r2SCAN+rVV10//rev-vdW-DF2 predicts that N loss from adsorbed NH₂N to give NH₂* and N* on β-Mo₂N(001) with Mo/N termination (remark: not checked against measurements) has a reaction energy for separately adsorbed reactants and products of -1.84 eV.

r2SCAN+rVV10//rev-vdW-DF2 predicts that F atom transfer from adsorbed MoF₅ to the Si-terminated (112) surface of tetragonal MoSi₂, leaving MoF₄* (remark: this method puts whole depositions too far uphill) has a reaction energy for separately adsorbed reactants and products of -0.97 eV.

optB88-vdW//rev-vdW-DF2 predicts that C₂H₂(ads) → 2 CH(ads) on CoSi₂(111) with Si termination (remark: not checked against measurements) has a reaction energy for separately adsorbed reactants and products of 1.86 eV.

RPBE//rev-vdW-DF2 gives PO_ads → O_ads + P_ads on RhAl(110), Al/Rh-terminated (remark: not checked against measurements) a reaction energy for separately adsorbed reactants and products of 0.11 eV.

rev-vdW-DF2//r2SCAN+rVV10 predicts that the reaction N-H* + Hf(NMe2)4 → N-Hf(NMe2)3* + HNMe2 (Hf(NMe2)4 = tetrakis(dimethylamido)hafnium) at a full inhibitor layer of butanoic acid (bound by nPrCOOH + NH2* → C4H7O2* + NH3; 4.3 per nm²), less one molecule per cell, on amorphous Si₃N₄ surface with 4.3 NH₂ nm⁻² and 4.3 NH nm⁻² (supercell area of 1.16 nm²) (remark: not checked against measurements; its edge-sharing tetrahedra may be unusually reactive; one patch of a glass that a learned potential made; the separated products may be too high; the slab has a lower form) has a ΔEr for non-interacting reactants going to non-interacting products of 1.25 eV.

r2SCAN+rVV10 gives the reaction Si-H* + Hf(MeCp)2Me2 → Si-Me* + HfH(MeCp)2Me (Hf(MeCp)2Me2 = dimethylbis(methylcyclopentadienyl)hafnium) on dimerized Si(100)-(2×1) surface saturated with one H atom per dimer atom (supercell area of 1.18 nm²) (remark: not checked against measurements) an E(adsorbed products) − E(separated reactants) of -0.64 eV, a ΔEr for non-interacting reactants going to non-interacting products of -0.16 eV and a product desorption energy of 0.48 eV.

rev-vdW-DF2 predicts that the NH₂ + O → NH + OH reaction with all species adsorbed on Mo(111) (remark: not checked against measurements) has a reaction energy for separately adsorbed reactants and products of 0.34 eV.

HSE06-D3(BJ)//r2SCAN+rVV10 predicts that the reaction 2 As (top layer) → As2(g) + a dimer vacancy (desorption of a group V dimer) at the two atoms of one dimer (bare As and bare As) on clean InAs(001)-(2×4)β2 (first-layer dimer, supercell area 2.96 nm²) (remark: not checked against measurements; for the first to leave a perfect terrace) has a reaction energy with products at infinite separation of 3.29 eV.

r2SCAN+rVV10 gives the reaction HfCp(NMe2)3 → Hf(C5H5)(NMe2)2* + NMe2* (HfCp(NMe2)3 = (cyclopentadienyl)tris(dimethylamido)hafnium) at a full inhibitor layer of isopropanol (bound by iPrOH → C3H7O* + ½ H2; 4.0 per nm²), less one molecule per cell, on clean W(110) (supercell area of 1.48 nm²) (remark: not checked against measurements; a product has no bond to the surface, and might desorb; the inhibitors move aside, over an unknown barrier) an E(adsorbed products) − E(separated reactants) of 0.73 eV.

r2SCAN+rVV10//rev-vdW-DF2 gives the surface reaction Al(CH₃)₃(ads) + RhCl(PF₃)₂(ads) → Al(CH₃)₃Cl(ads) + Rh(PF₃)₂(ads) on Rh(211) (remark: this method puts whole depositions too far uphill; a bond is so stretched that an adsorbate may be little more than its pieces; a pose with a barely broken bond is lower; the slab's lower magnetic state isn't used) a reaction energy for separately adsorbed reactants and products of 0.88 eV.

rev-vdW-DF2//r2SCAN+rVV10 predicts that the reaction H* + H* → H2(g) (recombinative desorption) at facing atoms of two dimer rows (Ge-H and Ge-H) on H-covered Si(001)-2×1 (surface supercell of 2.36 nm²) (remark: not checked against measurements; the path was followed in a higher electronic state) has an E_rxn, adsorbed final state, no desorption of 1.57 eV and an E_des of the gaseous product of 0.07 eV.

r2SCAN+rVV10//rev-vdW-DF2 gives the reaction Ti(N(CH3)2)3(Cp)* → Ti(cyclo[CCHCHCHCH])(N(CH3)2)3* + H* on Al-terminated Al3Ti(110) (remark: this method puts whole depositions too far uphill) a reaction energy for separately adsorbed reactants and products of 0.06 eV.